Within HSE, intermetallic LaCoIn5 [P4/mmm] is found to have an average volume per atom of 23 Å³ per atom.
BeLiVO4 (beryllium lithium vanadium oxide) [I-4] (biaxial ε∥ = +0.75%, (100) plane) was studied in r²SCAN, where its average volume per atom equals 11 Å³ per atom.
intermetallic Na2Rh [Fm-3m] (under 2 GPa) was studied in CHGNet 0.3.0 (machine-learned potential), where its average volume per atom equals 24 Å³ per atom.
Within rSCAN, Sc3AlN4 [Pm-3m] (+1.5% biaxial strain in the (001) plane) is found to have an average volume per atom of 11 Å³ per atom.